DFT results

According to HSE06 on r²SCAN geometries, an O atom (bonded to 2 Ga and 1 Zn; 3.96 Å from the defect) at interstitial H (charge +1; as a hydroxyl; nearest metals Ga at 2.5 Å, Ga at 2.6 Å, Ga at 2.7 Å, Zn at 2.9 Å and Ga at 2.9 Å) in amorphous Ga-Zn-O with Ga:Zn = 2:1 (remark: such values missed their lab check; a learned potential made the glass; includes a lasting rearrangement of the glass) has a C_Q(¹⁷O) of 4.75 MHz. At the DFT-r2SCAN level, vacancy-assisted diffusion of substitutional vanadium on silver sites in fcc silver (path: the lowest for long-range travel) shows a diffusion barrier of 0.71 eV. At the LAK ΔSCF on r²SCAN geometries level, a random atom in a-In–Ga–Zn–O with cation ratio In:Ga:Zn = 1:1:2 (defect-free) (remark: not checked against measurements; a learned potential made the glass) shows an average O 1s BE shift for the 3 sites with 1 In and 2 Zn nearest neighbors (vs. the O mean in the defect-free film) of -0.64 eV, an average O 1s BE shift for the 9 sites with 1 In and 3 Zn nearest neighbors (vs. the O mean in the defect-free film) of -0.10 eV, an avg. ΔBE(Zn 2p) (16 sites, vs. mean Zn BE of the defect-free film) of -0.04 eV, a shift in Zn 2p core-electron binding energy (ΔCEBE) from the Zn average of the film without defects, minimum of 16 sites of -0.54 eV and a Zn 2p BE shift vs. the defect-free film's Zn mean (highest of 16 sites) of 0.44 eV. At the ωB97M-V//r²SCAN+rVV10 level, the ligand transfer F* + CF3COOH → CF3COO* + HF, which hands CF3COO to a top Hf atom (originally bonded to 5 F and 3 O) on fluorinated monoclinic HfO2(-111), with 18.3 F per nm² (1.31 nm² cell) (remark: not checked against measurements; the starting site has a lower form; the surface is metastable, as it has a lower form) shows an adsorption energy of the unreacted molecule (negative = exothermic) of -1.21 eV. According to r²SCAN+rVV10, initially bare Si-Co-Si-trilayer-terminated CoSi2(111) after adsorption of 3.6 Cl per nm² (surface unit cell of 1.10 nm²) (remark: from a provisional projection) has an average Si-Co back-bond ICOHP before surface modification (bonds that stay intact, surface Si that receives 1 added Cl) of -2.43 eV and a final-state average ICOHP of the unbroken back bonds to Co of surface Si atoms having 1 added Cl neighbours of -1.89 eV. At the r²SCAN+rVV10 level, a t-ZrO2 (101) slab in vacuum (P42/nmc, 6 cation layers) (indexed on a 3.6 × 3.6 × 5.2 Å cell, with 2 H2O taken up on each face, doped with 2 Gd for Zr and 1 O vacancy per 45 Å² cell, dopants in the second cation layer) (remark: this method missed its lab check; includes a lasting rearrangement of the host) shows a segregation energy E_seg relative to the centre of the film (negative if favourable) of -0.274 eV per Gd. According to DFT-PBEsol, the band of the O-H stretch of hydrogen-bonded OH bonded to Si (one mode per cell) at the reacting site before the step Ga-O-H* + HfCl4 → Ga-O-HfCl3* + HCl (earlier: GaMe3 binds at O-H and loses Me as CH4, then H2O replaces the grafted group's Me with OH, releasing CH4 (twice)) on α-cristobalite SiO2(101) with a single-silanol density of 4.9 nm⁻² (1.6 nm² supercell) (remark: such values missed their lab check in r2SCAN+rVV10; another conformer than in r2SCAN+rVV10) has a harmonic vibrational frequency of 3276 cm-1. According to r²SCAN+rVV10, the W/o-HfO2/W stack in short circuit ((001)-oriented Pca2_1 film, (110)-oriented metal) (8 cation planes thick, bcc W strained to fit the film, abrupt single-domain model, polarization counted from cubic fluorite, with 1/2 O added for each outermost cation at its top interface) (remark: not checked against measurements) has a difference in average electron barrier height of the two interfaces (polarization up minus down) of -0.19 eV, a [E(P↑) − E(P↓)]/A of -0.04 J/m² and a top-electrode voltage needed to cancel the built-in energy bias between the two polarities, to first order of 0.04 V. At the DD-PBE0 on HSE06 geometries level, ruthenium on the aluminum site (Ru_Al) in alpha-alumina (space group R-3c) (charge +2, spin 3/2, about C3 symmetry, nucleus: Al with 6 O at 1.80 to 2.08 Å, 2.74 Å from the atom with the most spin) (remark: the isotropic part lacks core polarization) shows a ²⁷Al Fermi contact coupling A_iso of 0.31 MHz and a ²⁷Al anisotropic hyperfine constant b (A∥ = a + 2b) of 0.83 MHz. According to r²SCAN with half a core hole, an O atom (neighbours Zn at 2.01 Å (which has 3 O), In at 2.05 Å (6 O), Zn at 2.09 Å (4 O), In at 2.18 Å (6 O); 2.76 Å from the defect) at an O vacancy (charge 0; the missing O was bonded to 1 In and 2 Zn; nearest metals Zn at 1.6 Å, Zn at 1.6 Å, In at 1.8 Å, In at 3.1 Å and In at 3.6 Å) in amorphous In-Zn-O with In:Zn = 5:1 (spectral broadening 1 eV, measured ZnO peak used as the energy calibration standard) (remark: not checked against measurements; a learned potential made the glass) has a σ_peak (O K-edge absorption, 1st of 3 peaks) of 1.10 Mb, an absolute height of the 2nd of 3 peaks in the oxygen K-edge absorption spectrum of 0.96 Mb and a maximum cross-section of the 3rd of 3 peaks in the O K-edge absorption spectrum of 0.82 Mb. At the DFT-r2SCAN level, Mg on B's site next to a vacancy of N in BN (space group F-43m) (charge 0) (remark: such values missed their lab check, which had only other elements) shows a B 1s ΔBE (initial state, defective minus perfect crystal, 3-atom average at 2.0 Å from the defect center) of 0.43 eV and a B 1s ΔBE (initial state, defective minus perfect crystal, 3-atom average at 3.4 Å from the defect center) of -0.45 eV. At the harmonic transition-state theory on RPBE//rev-vdW-DF2 level, the reaction Ir(C2H4)2(acac)* → Ir(CH3C(O)CC(CH3)O)(C2H4)2* + H* on Ir(111) precovered with 2.5 acac per nm² (1.61 nm² cell, acac: acetylacetonate) (remark: the barrier may be far too high, as the path may not begin at the reactant's lowest pose; may be too fast, as any rise to the separated fragments isn't counted; the reactant is unbound in this method, so this means little) shows a log10(kf/s⁻¹) at 200 °C of -36.7, a log10(kf/s⁻¹) at 300 °C of -28.7 and a log10(kf/s⁻¹) at 400 °C of -23.1. At the detailed balance with unit sticking on optB88-vdW//rev-vdW-DF2 level, Rh(CH2CHCH2)3 adsorbed on Rh(100) (remark: the same calculation in rev-vdW-DF2 missed its lab check on binding energies; a bond is so stretched that an adsorbate may be little more than its pieces) shows a log10(k_des/s⁻¹) at 200 °C of -26.5, a log10(k_des/s⁻¹) at 300 °C of -18.7 and a log10(k_des/s⁻¹) at 400 °C of -13.3. At the r²SCAN molecular dynamics level, the recoil ejection of O from the surface of surface obtained by adding 14.5 O atoms per nm² to bare Al(111) (outermost surface O, 3-fold coordinated to Al, one run after a 11.43 eV kick straight out along the normal, lateral cell area 0.83 nm², 0 K) shows a vertical rise Δz of O at 4.69 fs of 0.54 Å, a vertical rise Δz of O at 10.04 fs of 1.07 Å, a vertical rise Δz of O at 15.58 fs of 1.51 Å, a vertical rise Δz of O at 24.03 fs of 2.04 Å, a vertical rise Δz of O at 34.04 fs of 2.57 Å and a vertical rise Δz of O at 43.59 fs of 3.02 Å. At the DFT-PBEsol level, polar orthorhombic (Pca21) ZrO2 with S on 1.56% of the anion sites (Zr32O63S cell at zero stress, coherent polarization reversal along the Pbcm pathway, O ions moving across the cation planes) (remark: not checked against measurements) shows a polarization switching barrier of 117.9 meV per formula unit, a ΔE between final and initial polarization states, E_final − E_initial, with dopants kept on their original sites of 0.1 meV per formula unit and a Ps along c (ΔP/2) of 63.0 μC/cm2. At the HSE06 (partly with r²SCAN force constants) + T-matrix and Boltzmann transport level, sodium in an interstitial position (Na_i) in zinc-blende indium phosphide (BTE-RTA, T = 300 K, q = +1, n_def = 1e20 cm⁻³, carrier-phonon scattering not included) (remark: the same calculation in r2SCAN missed its lab check on dopants that give free carriers; the defect's scattering is probably a little low) shows a 50% accumulation frequency of the lattice thermal conductivity of 1.3 THz and a Λph at 50% cumulative κph of 730 nm. At the r²SCAN on HSE06 geometries level, rhenium on the magnesium site (Re_Mg) in rock-salt magnesium oxide (charge +2, spin 3/2, about Oh symmetry, nucleus: Mg with 6 O at 2.05 to 2.15 Å, 3.04 Å from the atom with the most spin, mean of 12 alike) (remark: the isotropic part lacks core polarization) shows an A_iso(²⁵Mg) of -0.59 MHz and an axial component b of the ²⁵Mg hyperfine tensor (A∥ = A_iso + 2b) of -0.15 MHz. At the r²SCAN+rVV10 level, octafluorocyclobutane adsorbed on fluorinated bixbyite In2O3(111), with 3.4 bridging F per nm² (not dissociated, surface concentration 0.56E14 cm-2) (remark: not checked against measurements) shows an energy of adsorption, negative when adsorption is favorable of -0.61 eV. According to PBEsol on HSE06 geometries, platinum on a lattice site (Pt_C) in cubic diamond (carbon) (charge -2, spin 1, about C3v symmetry, nucleus: C with 4 C at 1.48 to 1.56 Å and 1 Pt at 2.52 Å, 2.52 Å from the atom with the most spin, mean of 3 alike) (remark: the ground state is unsure) has an A_iso(¹³C) of 5.97 MHz, an axial component b of the carbon-13 hyperfine tensor (A∥ = a + 2b) of 0.50 MHz and a Voronoi atomic spin population ρ of 0.020 electrons. At the ωB97M-V//ωB97X-D3(BJ) level, the abstraction reaction SiCl(CH3)3 + Cl → SiCl(CH2)(CH3)2 + HCl in the gas phase shows a H(products) − H(reactants) at 298 K of -4.9 kJ/mol, a ΔrG(100 °C, 1 bar) of -19.6 kJ/mol, a ΔrG(200 °C, 1 bar) of -23.5 kJ/mol, a ΔrG(300 °C, 1 bar) of -27.4 kJ/mol and a ΔrG(400 °C, 1 bar) of -31.3 kJ/mol. According to optB88-vdW//rev-vdW-DF2, Al(CH3)2ClF on Al/Ru-terminated RuAl(110) (remark: the same calculation in rev-vdW-DF2 missed its lab check; an adsorbate has partly split) has a ΔE_form, energy zero set by solid Al and CH4, HCl, HF and H2 gases of -3.07 eV. According to DFT-r2SCAN, a Si dangling bond (backed by two Si and one Ge, a model of the Pb1 centre) with B in place of the Si near the interface of SiO2 on strained Si0.75Ge0.25(001), lattice-matched in-plane to Si (in the Si0.75Ge0.25, 1.0 Å away from interface 1) (remark: one site in one model; not checked against measurements) has a passivation reaction energy (negative if exothermic) exchanging atoms with α-rhombohedral B and Si (Fermi level at mid-gap of Si0.75Ge0.25) of 0.05 eV. According to ωB97M-V//ωB97X-D3(BJ), gaseous As(iPr)3 (name: triisopropylarsine) has a change in cation energy upon geometry optimization from the neutral structure of -0.58 eV. At the DFT-r2SCAN level, Si substituting for Ga at the Ga core of a 90° Shockley partial in gallium antimonide (space group F-43m) (Burgers vector 1/6⟨112⟩, line along ⟨110⟩, glide plane (111), core structure: glide set, with the double-period reconstruction, one defect per 17.3 Å of line) (remark: this method missed its lab check in Si; includes the potential of a charged line, which depends on the cell) shows a defect–dislocation interaction energy at defect charge q = +1, with attraction counted as positive of 0.55 eV.